Calculated properties

G0W0@ωB97X-D3(BJ)//ωB97X-D3(BJ) gives gaseous SnFBr3 (name: tribromofluorotin) (remark: not checked against measurements) a negative of the energy of occupied level 2 relative to vacuum, counted from the highest, degenerate levels grouped of 11.8 eV, a negative of the energy of occupied level 3 relative to vacuum, counted from the highest, degenerate levels grouped of 12.0 eV, a negative of the energy of occupied level 4 relative to vacuum, counted from the highest, degenerate levels grouped of 13.2 eV, a negative of the energy of occupied level 5 relative to vacuum, counted from the highest, degenerate levels grouped of 14.9 eV, a negative of the energy of occupied level 6 relative to vacuum, counted from the highest, degenerate levels grouped of 15.0 eV and a negative of the energy of occupied level 7 relative to vacuum, counted from the highest, degenerate levels grouped of 17.7 eV.

G0W0@ωB97X-D3(BJ)//ωB97X-D3(BJ) predicts that gaseous AlF3(PMe3) (name: trifluoro(trimethylphosphine)aluminium) (remark: not checked against measurements) has a negative of the energy of occupied level 2 relative to vacuum, counted from the highest, degenerate levels grouped of 13.5 eV, a negative of the energy of occupied level 3 relative to vacuum, counted from the highest, degenerate levels grouped of 13.5 eV, a negative of the energy of occupied level 4 relative to vacuum, counted from the highest, degenerate levels grouped of 13.6 eV, a negative of the energy of occupied level 5 relative to vacuum, counted from the highest, degenerate levels grouped of 14.2 eV, a negative of the energy of occupied level 6 relative to vacuum, counted from the highest, degenerate levels grouped of 14.5 eV and a negative of the energy of occupied level 7 relative to vacuum, counted from the highest, degenerate levels grouped of 14.9 eV.

G0W0@ωB97X-D3(BJ)//ωB97X-D3(BJ) gives gaseous SnMe3(OAc) (name: (acetato)trimethyltin) (remark: not checked against measurements) a negative of the energy of occupied level 2 relative to vacuum, counted from the highest, degenerate levels grouped of 10.4 eV, a negative of the energy of occupied level 3 relative to vacuum, counted from the highest, degenerate levels grouped of 10.5 eV, a negative of the energy of occupied level 4 relative to vacuum, counted from the highest, degenerate levels grouped of 11.1 eV, a negative of the energy of occupied level 5 relative to vacuum, counted from the highest, degenerate levels grouped of 11.4 eV, a negative of the energy of occupied level 6 relative to vacuum, counted from the highest, degenerate levels grouped of 13.5 eV and a negative of the energy of occupied level 7 relative to vacuum, counted from the highest, degenerate levels grouped of 13.9 eV.

G0W0@ωB97X-D3(BJ)//ωB97X-D3(BJ) gives gaseous GaMe2(acac) (name: (acetylacetonato)dimethylgallium) (remark: not checked against measurements) a negative of the energy of occupied level 2 relative to vacuum, counted from the highest, degenerate levels grouped of 9.8 eV, a negative of the energy of occupied level 3 relative to vacuum, counted from the highest, degenerate levels grouped of 10.3 eV, a negative of the energy of occupied level 4 relative to vacuum, counted from the highest, degenerate levels grouped of 10.8 eV, a negative of the energy of occupied level 5 relative to vacuum, counted from the highest, degenerate levels grouped of 12.4 eV, a negative of the energy of occupied level 6 relative to vacuum, counted from the highest, degenerate levels grouped of 12.7 eV and a negative of the energy of occupied level 7 relative to vacuum, counted from the highest, degenerate levels grouped of 13.3 eV.